PbSi3C2Ge2 in P3m1, at 4 GPa by r²SCAN => calculated band gap 0.00 eV
LiF2 in Cmce, on the lattice of AgF2 by HSEsol => calculated band gap 0.00 eV
Cu2InScO4 in P-3m1, no. 164 by PBE0 => calculated band gap 2.92 eV
MgHgIn4S8 in F-43m, no. 216, biaxially strained by +1.5% in the (110) plane by r²SCAN => calculated band gap 1.19 eV